Computed values

r2SCAN meta-GGA gives a neutral Rh monovacancy (v(Rh)) in orthorhombic VRh (space group Cmmm) (Rh-rich) an E_form of 3.07 eV.
r2SCAN meta-GGA gives a (010)-oriented orthorhombic YbPdIn2 surface (space group Cmcm) (top layer Yb, then 2 In) an Yb surface-atom displacement along the outward normal, referenced to the slab center of -0.21 Å.
HSE06 hybrid DFT gives N incorporated on the O sublattice next to F incorporated on the O sublattice (NO–FO) in hafnon (HfSiO4) (remark: the host may rearrange around F_O–N_O(-2)) a total magnetic moment in charge state -2 of 0 μB.
r2SCAN meta-GGA gives the (100) surface of SmSF (space group P4/nmm) (ending in half a plane of SmSF over SmSF) a F surface-atom displacement along the outward normal, referenced to the slab center of 1.24 Å, a Sm surface-atom displacement along the outward normal, referenced to the slab center of 0.15 Å and a S surface-atom displacement along the outward normal, referenced to the slab center of 0.02 Å.
DD-RSH-CAM gives O vacancy in wolframite-type GaTaO4 (space group P2/c) (site 4g at 0.23 0.11 0.92) a (2+/0) CTL above the VBM of 4.52 eV, a (2+/0) CTL below the CBM of 1.83 eV, a (0/-) CTL above the VBM of 5.35 eV, a (0/-) CTL below the CBM of 1.00 eV, a (-/2-) CTL above the VBM of 6.00 eV and a (-/2-) CTL below the CBM of 0.36 eV.
r2SCAN+rVV10 gives a (001)-oriented monoclinic La6As3PS2 surface (space group C2/m) (top layer a half-occupied layer of As, then La and S) an As surface-atom displacement along the outward normal, referenced to the slab center of -0.10 Å.
r2SCAN+U predicts that the (10-11) surface of BaFe4O7 (space group P63/m) (ending in O over O and Fe) has a site-projected magnetic moment of the outermost Fe atoms of 3.51 μB.
r2SCAN+U gives a neutral Te monovacancy (VTe) in beta-MnTe2O5 (Te-rich) an E_f (unrelaxed) of 7.79 eV and a ΔM_tot of 2 μB.
HSE06 hybrid DFT predicts that Mg incorporated on the Sc sublattice next to Mg incorporated on the Sc sublattice (MgSc–MgSc) in bixbyite Sc2O3 (remark: the host may rearrange around Mg_Sc–Mg_Sc(+1)) has a total magnetic moment in charge state +1 of 1 μB.
DD-RSH-CAM predicts that an O monovacancy (VO) in high-pressure clinoenstatite (MgSiO3) (space group C2/c) (site 8f at 0.12 0.27 0.13) (remark: further charges may be stable) has a (2+/0) CTL above the VBM of 4.77 eV and a (2+/0) CTL below the CBM of 4.22 eV.
r2SCAN with HSE06 band edges gives a Tb monovacancy (VTb) in orthorhombic TbErAg2Se4 (space group Cmm2) (remark: further charges may be stable) a number of unpaired electrons outside 4f shells in charge state +1 of 0.00, a number of unpaired electrons outside 4f shells in charge state -2 of 1 and a number of unpaired electrons outside 4f shells in charge state -3 of 0.00.
r2SCAN with HSE06 band edges gives a Se monovacancy (VSe) in B3 BeSe an unpaired-electron count n_unp at a net charge of +2 of 0.00, an unpaired-electron count n_unp at a net charge of +1 of 1 and an unpaired-electron count n_unp at a net charge of 0 of 0.00.